First-principles data

- gas-phase ion-pair formation e⁻ + Ge(O)Me → GeO⁻ + CH3⁺ + e⁻: ωB97M-V//ωB97X-D3(BJ) (remark: not checked against measurements) thermochemical threshold energy at 0 K 10.04 eV
- dissociative (e,2e) reaction of gas-phase GeHFCl2 leading to neutral GeHCl2 and the F⁺ ion: CCSD(T)//ωB97X-D3(BJ) (remark: not checked against measurements) thermochemical threshold energy at 0 K 22.70 eV
- gas-phase dissociative electron attachment e⁻ + Bi(NMe2)3 → Bi(NMe2)2⁻ + NMe2: ωB97M-V//ωB97X-D3(BJ) (remark: not checked against measurements) thermochemical threshold energy at 0 K 0.58 eV
- gas-phase dissociative ionization e⁻ + AlH2(OMe) → AlH(OMe) + H⁺ + 2 e⁻: PBE0-D3(BJ)//ωB97X-D3(BJ) (remark: not checked against measurements) thermochemical threshold energy at 0 K 17.00 eV
- gas-phase dissociative ionization e⁻ + SnH2Me2 → SnHMe2 + H⁺ + 2 e⁻: CCSD(T)//ωB97X-D3(BJ) (remark: not checked against measurements) thermochemical threshold energy at 0 K 16.86 eV
- gas-phase ion-pair formation e⁻ + PH(NHMe)2 → PH(NHMe)⁻ + NHMe⁺ (rearranged) + e⁻: ωB97M-V//ωB97X-D3(BJ) (remark: not checked against measurements) thermochemical threshold energy at 0 K 8.45 eV
- the gas-phase ion-pair formation e⁻ + TiCl3(NHtBu) → TiCl2(NHtBu)⁺ (rearranged) + Cl⁻ + e⁻: ωB97M-V//ωB97X-D3(BJ) (remark: not checked against measurements) thermochemical threshold energy at 0 K 7.90 eV
- dissociative electron ionisation of an isolated FeO(OH) molecule into FeO⁺, neutral OH and 2 outgoing electrons: ωB97M-V//ωB97X-D3(BJ) (remark: not checked against measurements; a ground state's spin is unsure) thermochemical threshold energy at 0 K 12.43 eV
- the gas-phase dissociative electron attachment e⁻ + SiH3CH2SiH2Me → CH3SiH2CH2SiH2 + H⁻, parent molecule: 1,3-disilabutane: r²SCAN-D4//ωB97X-D3(BJ) (remark: not checked against measurements) thermochemical threshold energy at 0 K 3.01 eV
- SeO2⁻ + Cl dissociation channel of electron attachment to an isolated SeO2Cl molecule: ωB97M-V//ωB97X-D3(BJ) (remark: not checked against measurements) thermochemical threshold energy at 0 K -1.34 eV
- I-atom loss on electron ionization of gaseous CFBrI2 (products: CFBrI⁺ + I + 2 e⁻): PBE0-D3(BJ)//ωB97X-D3(BJ) thermochemical threshold energy at 0 K 9.61 eV
- gas-phase dissociative ionization e⁻ + Si(OMe)(OEt) → Si(OMe) + OEt⁺ (rearranged) + 2 e⁻: CCSD(T)//ωB97X-D3(BJ) (remark: not checked against measurements) thermochemical threshold energy at 0 K 11.13 eV
- gas-phase DEA channel SiF3(NCO) + e⁻ → SiF3 + NCO⁻: B2GP-PLYP-D3(BJ)//ωB97X-D3(BJ) (remark: not checked against measurements) thermochemical threshold energy at 0 K 1.96 eV
- gas-phase dissociative electron attachment e⁻ + GaCpMe → GaMe + Cp⁻: CCSD(T)//ωB97X-D3(BJ) (remark: not checked against measurements) thermochemical threshold energy at 0 K -0.57 eV
- gas-phase dissociative electron attachment e⁻ + Mo(NtBu)2 → Mo(NtBu)⁻ + NtBu: ωB97M-V//ωB97X-D3(BJ) (remark: not checked against measurements; a ground state's spin is unsure) thermochemical threshold energy at 0 K 3.75 eV
- the gas-phase dissociative electron attachment e⁻ + TeH(iPr) → TeH⁻ + iPr: ωB97M-V//ωB97X-D3(BJ) (remark: not checked against measurements) thermochemical threshold energy at 0 K 0.03 eV
- the gas-phase ion-pair formation e⁻ + AlCl(NHMe) → AlCl⁻ + NHMe⁺ (rearranged) + e⁻: r²SCAN-D4//ωB97X-D3(BJ) (remark: not checked against measurements) thermochemical threshold energy at 0 K 8.17 eV
- the gas-phase dissociative ionization e⁻ + GeCl3(NHtBu) → GeCl3⁺ + NHtBu + 2 e⁻: PBE0-D3(BJ)//ωB97X-D3(BJ) (remark: not checked against measurements) thermochemical threshold energy at 0 K 11.76 eV
- gas-phase ion-pair formation e⁻ + TiF4(PMe3) → TiF3(PMe3)⁺ + F⁻ + e⁻: r²SCAN-D4//ωB97X-D3(BJ) (remark: not checked against measurements) thermochemical threshold energy at 0 K 8.58 eV
- CoH⁻ + O dissociation channel of electron attachment to an isolated Co(O)H molecule: ωB97M-V//ωB97X-D3(BJ) (remark: not checked against measurements; unsure, as CCSD(T) disagrees; a ground state's spin is unsure) thermochemical threshold energy at 0 K 3.15 eV
- MoF2⁺ + NH2⁻ channel in the electron-impact ion-pair dissociation of gas-phase MoF2(NH2): B2GP-PLYP-D3(BJ)//ωB97X-D3(BJ) (remark: not checked against measurements) thermochemical threshold energy at 0 K 11.88 eV
- gas-phase dissociative electron attachment e⁻ + ZnMe(OSiMe3) → Zn(OSiMe3) + CH3⁻: PBE0-D3(BJ)//ωB97X-D3(BJ) (remark: not checked against measurements) thermochemical threshold energy at 0 K 3.25 eV
- gas-phase dissociative ionization e⁻ + Ru(MeCp)H → RuH + MeCp⁺ + 2 e⁻: PBE0-D3(BJ)//ωB97X-D3(BJ) (remark: not checked against measurements; a ground state's spin is unsure) thermochemical threshold energy at 0 K 11.48 eV
- the gas-phase dissociative electron attachment e⁻ + YF2 → YF⁻ + F: B2GP-PLYP-D3(BJ)//ωB97X-D3(BJ) (remark: not checked against measurements) thermochemical threshold energy at 0 K 6.15 eV
- gas-phase dissociative electron attachment e⁻ + TiCl(OMe)2 → TiCl(OMe)⁻ + OCH3: B2GP-PLYP-D3(BJ)//ωB97X-D3(BJ) (remark: not checked against measurements; spin-contaminated) thermochemical threshold energy at 0 K 3.90 eV
- gas-phase DEA reaction CH2SiH3 + e⁻ → SiH3CH + H⁻, parent molecule: silylmethyl radical: ωB97M-V//ωB97X-D3(BJ) (remark: not checked against measurements) thermochemical threshold energy at 0 K 3.62 eV
- the gas-phase dissociative electron attachment e⁻ + EtSH → C2H5 + SH⁻, parent molecule: ethanethiol: PBE0-D3(BJ)//ωB97X-D3(BJ) (remark: not checked against measurements) thermochemical threshold energy at 0 K 0.87 eV
- polar dissociation of an isolated GeOBr2 molecule to GeBr2⁺ and O⁻ by electron impact: ωB97M-V//ωB97X-D3(BJ) (remark: not checked against measurements; unsure, as CCSD(T) disagrees) thermochemical threshold energy at 0 K 11.41 eV
- the gas-phase dissociative electron attachment e⁻ + GeMe2(NMe2) → GeMe(NMe2)⁻ + CH3: r²SCAN-D4//ωB97X-D3(BJ) (remark: not checked against measurements) thermochemical threshold energy at 0 K 1.23 eV
- reaction Bi(SH)(g) + e⁻ → Bi(g) + SH⁺(g) + 2e⁻: PBE0-D3(BJ)//ωB97X-D3(BJ) (remark: not checked against measurements) thermochemical threshold energy at 0 K 12.71 eV
- the gas-phase ion-pair formation e⁻ + RuF(CO)4 → Ru(CO)4⁺ + F⁻ + e⁻: B2GP-PLYP-D3(BJ)//ωB97X-D3(BJ) (remark: not checked against measurements) thermochemical threshold energy at 0 K 7.63 eV
- the gas-phase ion-pair formation e⁻ + WF3Cl3 → WF2Cl3⁺ + F⁻ + e⁻: ωB97M-V//ωB97X-D3(BJ) (remark: not checked against measurements) thermochemical threshold energy at 0 K 9.41 eV